DFT results

Compound, System, Functional, Remark, ⁷¹Ga quadrupolar coupling constant C_Q [MHz]
InGaZnO₄ in the amorphous state, "Ga atom (bonded to 5 O at 1.88 to 1.99 Å), quenched sample no. 2, free of defects", HSE06 on r²SCAN geometries, such values missed their lab check; a learned potential made the glass, 29.0
amorphous Ga2O3, "Ga atom (bonded to 4 O; 3.69 Å from the defect) at interstitial H (charge +1; as a hydroxyl; nearest metals Ga at 2.4 Å, Ga at 2.5 Å, Ga at 2.5 Å, Ga at 2.7 Å and Ga at 2.8 Å)", LAK on r²SCAN geometries, "such values missed their lab check; a learned potential made the glass; the sign means little, as η is near 1", -9.2